{"compound": "MnAu14Zn", "space_group": "Amm2", "method": "r2SCAN", "occupation n_3d per Mn atom": 5.4, "band center ε_3d − EF of occupied Mn states [eV]": -3.71, "occupation n_5d per Au atom": 9.8, "band center ε_5d − EF of occupied Au states [eV]": -4.43, "occupation n_3d per Zn atom": 10, "band center ε_3d − EF of occupied Zn states [eV]": -7.74}
{"compound": "La2CoRu3Ga4", "space_group": "P-4m2", "method": "r2SCAN", "net spin moment [μ_B/atom]": 0.00}
{"compound": "La5PTe4", "space_group": "I4/mmm", "method": "r2SCAN+rVV10", "heat of formation [eV atom⁻¹]": -1.84}
{"compound": "Ca2Mg3Au9", "space_group": "C222", "method": "r2SCAN", "bare Drude plasma energy [eV]": 5.00, "minimum unscreened plasma energy over polarizations [eV]": 4.77, "quasi-static Q_LSPR (−ε1/ε2) at 633 nm": 0.55, "solar absorptance αs (opaque) [%]": 31, "luminous transmittance T_lum for a 10 nm thin film [%]": 26, "hyperbolic bandwidth [eV]": 0.00}
{"compound": "YNbC2", "space_group": "Pnma", "method": "r2SCAN", "mean atomic volume [A^3/atom]": 14.0}
{"compound": "C22H26Br2N2O2", "space_group": "P-1", "method": "r2SCAN+rVV10 shifted to the HSE06 gap", "n(589 nm) at 32° from c": 1.59, "refractive index at 589 nm for light polarized at 27° to a": 1.87, "n(589 nm) at 58° from c": 2.06}
{"compound": "Cs3AcNp2Te6", "space_group": "C2/m", "method": "r2SCAN+rVV10", "magnetization [T]": 0.18}
{"compound": "BaBiAtO6", "space_group": "P312", "method": "r2SCAN", "electron band mass [mₑ]": 2.40}
{"compound": "LiBaPuBr6", "space_group": "P-31c", "method": "r2SCAN+U", "magnetic moment on the plutonium atom [μB]": 4.81}
{"compound": "La2NiPdAs2", "space_group": "P-6m2", "method": "r2SCAN", "optical absorption per unit volume of a small spherical particle in water between 400 and 700 nm [μm²/μm³]": 14, "optical absorption per unit volume of a small spherical particle in water between 700 and 1350 nm [μm²/μm³]": 3.8}
{"compound": "CaNi2In2", "space_group": "C2/m", "method": "r2SCAN", "density of electronic states at εF [per eV per atom]": 0.58}
{"compound": "Zr3IrCu2Al3", "space_group": "P-62m", "method": "r2SCAN", "resistivity × MFP, worst axis [×10⁻¹⁶ Ω m²]": 21.5}
{"compound": "Cs2BeF4", "space_group": "Pnma", "method": "r2SCAN", "m*_DOS (electrons) [mₑ]": 0.46, "effective density of states in the conduction band at 300 K [per cm³]": 7.8e+18, "energy separation between the two lowest conduction bands [eV]": 0.87, "valence-band hole effective mass [mₑ]": 14, "density of states effective mass of holes [mₑ]": 15, "effective density of states in the valence band at 300 K [per cm³]": 1.4e+21}
{"compound": "RhIn6Bi2", "space_group": "P-62m", "method": "r2SCAN+rVV10", "real part of the dielectric constant at a wavelength of 633 nm": -14, "imaginary part of the dielectric function at 633 nm": 29}
{"compound": "SrCaZnSbAs", "space_group": "Cmc21", "method": "r2SCAN+rVV10", "splitting of the top two valence bands [eV]": 0.03}
{"compound": "LiCaSbCl6", "space_group": "P-31c", "method": "r2SCAN+rVV10", "distance between the nearest lithium and chlorine atoms [Å]": 2.56, "distance between the nearest antimony and chlorine atoms [Å]": 2.67, "distance between the nearest calcium and chlorine atoms [Å]": 2.72}